First-principles data

1. O_i at the Σ3 (112)[1-10] STGB in CsCl-type RuAl, boundary loaded with 1.15 solute atoms per nm²: RPBE (remark: not checked against measurements) segregation energy from the same sort of site in bulk RuAl (negative if bound) (most stable site) -0.61 eV